With r2SCAN+rVV10, we obtain for a top Sc atom (originally bonded to 5 F) carrying 2 C2H5 (the surface has 2 F fewer) on 5-coordinated surface site of ScF3 (100) (A = 1.62 nm² per surface cell) (remark: includes a rearrangement of the surface) a q_Bader(Sc) of 2.14 e, a total Bader charge of the ligands of -1.06 e, a Sc atom outward displacement of 0.03 angstrom, a smallest bond length linking the scandium atom to the surface of 2.02 angstrom and a number of bonds still linking the Sc atom to the surface of 4.